Computed values

Ni₄PtFe₃ (R-3m) was studied in EAM (force field), where its elastic constant C44 equals 49.31 GPa.
Within HSE06, alpha-quartz SiO₂ is found to have a theoretical band gap of 7.59 eV. As measured, it has a band gap of 9.0 eV (quartz, approximate).
Y2InGaS6 (P-6m2) was studied in PBE (remark: doubtful: the gap is so narrow that the bands may be inverted), where its electron effective mass equals 0.14 electron masses.
Within MACE-MPA-0 (machine-learned potential), CuMgP (Pnma) is found to have a volume of 15.1 Å³ per atom.